With r2SCAN, we obtain for cubic rubidium silver nickel fluoride (Rb2AgNiF6) (space group Fm-3m) a D_calc of 5.03 g cm⁻³, an energy relative to the most stable decomposition products of -21 meV/atom, a crystal binding energy relative to isolated atoms of 3.79 eV/atom and a density of states at the Fermi energy of 0.13 per eV per atom.